LDA run on Pd₃Zn in Pm3̄m, No. 221, biaxially strained by -1.5% in the (001) plane finished: DOS within ~0.2 eV of E_F = 0.979 states/eV per atom, mean magnitude of the group velocity on the Fermi surface = 3.735 10⁵ m/s, strain energy per atom = 2.873 meV/atom, average in-plane stress (tensile positive) = -2.173 GPa
GGA-PBEsol run on CrB-type ScSi in Cmcm, -3% uniaxial strain along [010], other dimensions held finished: frequency of the lowest Γ-point optical mode (negative values denote imaginary frequencies) = 198.8 cm^-1
rVV10 run on BaIS in Immm, No. 71 finished: directionally averaged hole effective mass (harmonic mean) = 2.895 m0
HSE12s run on MnPbSeTe in Pmn2₁, No. 31 (remark: not the ground state) finished: net magnetic moment μ = 1.2 Bohr magnetons per atom